{"formula": "gas-phase reaction Hf(NMe2)3(NEt2) → HfH(NMe2)3 + EtN=CHMe", "xc": "CCSD(T)//PBE0-D3(BJ)", "remark": "not checked against measurements", "reaction enthalpy at 298 K [kJ/mol]": 175.7}